Calculated properties

1. MnOs (Pm-3m): r²SCAN modulus of rigidity 141 GPa, modulus of elasticity in tension 359 GPa
2. NaPTeO5 (P-1): r²SCAN modulus of rigidity 26 GPa, modulus of elasticity in tension 64 GPa
3. Ce3Th4O14 (C2/m): r2SCAN+rVV10 modulus of rigidity 87 GPa, modulus of elasticity in tension 228 GPa
4. InGa2Te3 (C2/m): r2SCAN+rVV10 modulus of rigidity 11 GPa, modulus of elasticity in tension 29 GPa
5. SrSi4O9 (P321): r²SCAN modulus of rigidity 71 GPa, modulus of elasticity in tension 179 GPa
6. Sr2CrNbO6 (P6_3/mmc): r2SCAN+U modulus of rigidity 84 GPa, modulus of elasticity in tension 213 GPa
7. Sc6AsS3 (C2/m): r²SCAN modulus of rigidity 49 GPa, modulus of elasticity in tension 122 GPa
8. ilmenite-type MgGeO3 (R-3): r²SCAN modulus of rigidity 108 GPa, modulus of elasticity in tension 271 GPa
9. CuAlCl4 (P-42c): r2SCAN+rVV10 modulus of rigidity 10 GPa, modulus of elasticity in tension 25 GPa
10. platinum (Pt) (Fm-3m): r²SCAN modulus of rigidity 50 GPa, modulus of elasticity in tension 142 GPa; vs experiment: shear modulus = 61 GPa (fcc, commercial purity), Young's modulus = 170 GPa (polycrystal, wire)
11. Cs2NaGaF6 (R-3m): r²SCAN modulus of rigidity 20 GPa, modulus of elasticity in tension 52 GPa
12. Ag2MgSiTe4 (I-42m): r²SCAN modulus of rigidity 14 GPa, modulus of elasticity in tension 38 GPa
13. Cu2O3 (R-3c): r2SCAN+U modulus of rigidity 97 GPa, modulus of elasticity in tension 251 GPa
14. BaZn2O3 (Immm): GGA-PBEsol modulus of rigidity 54 GPa, modulus of elasticity in tension 143 GPa
15. Pa2Co2Al (P4/mbm): r²SCAN modulus of rigidity 52 GPa, modulus of elasticity in tension 139 GPa
16. Tl2MgF4 (I4/mmm): r²SCAN modulus of rigidity 9 GPa, modulus of elasticity in tension 26 GPa